N solute at the fcc Ir Σ7 (321)[-111] STGB, interstitial, 1.21 solute atoms/nm² by DFT (r2SCAN) → shortest N–Ir interatomic distance 1.99 angstrom, QTAIM (Bader) atomic charge of the N solute -0.96 e, normal expansion relative to the clean grain boundary 0.08 angstrom